| Compound | Symmetry | System | Method | Result | measured |
|---|---|---|---|---|---|
| tetragonal Co<sub>2</sub>FeNi<sub>4</sub>Pd | #115 | - | MACE-MPA-0 (machine-learned potential) | G<sub>H</sub> 95.41 GPa; Young's modulus (Voigt–Reuss–Hill average) 246.0 GPa; elastic constant C<sub>11</sub> 275.9 GPa; elastic constant C<sub>12</sub> 149.4 GPa; elastic constant C<sub>13</sub> 155.6 GPa; elastic constant C<sub>33</sub> 278.2 GPa | - |
| honeycomb IrNa<sub>2</sub>O<sub>3</sub> | - | - | HSEsol | magnetic moment 0.17 μB/atom | - |
| tetragonal O<sub>2</sub>Zr | - | - | PBE | one-third of the trace of the high-frequency dielectric tensor 5.520; static refractive index n(0) averaged over directions 2.349; birefringence n<sub>∥</sub> − n<sub>⊥</sub> relative to the optic axis -0.127 | electronic permittivity = 4.9 (tetragonal, average over directions); O2Zr (phase not stated): size of the birefringence = 0.07; O2Zr (tetragonal, P42/nmc): refractive index = 2.05 (film, visible region, approximate) |
| rhombohedral GeMgO<sub>3</sub> | #155 | +1.6% equibiaxial strain in (11-20), other strain components zero | r2SCAN | energy difference ΔE with respect to the unstrained lattice 6.419 meV/atom; average in-plane normal stress (+ tensile, − compressive) 7.018 GPa | - |
| rhombohedral PbSnTe<sub>3</sub> | #160 | - | LDA | volume 30.9 Å³/atom | - |
| monoclinic Ag<sub>2</sub>La<sub>2</sub>SnZn | #7 | - | PET-OMat-S (machine-learned potential) | lowest zone-center optical phonon frequency (negative if imaginary) 40.83 cm⁻¹ | - |
| tetragonal O<sub>2</sub>SnZn | #99 | under 4 GPa | PBE+D3(BJ) | conduction-band effective mass 0.43 m0 | - |
| HfTa3NbC5 | I4mm | - | PBEsol | E<sub>form</sub> -0.74 eV atom⁻¹ | - |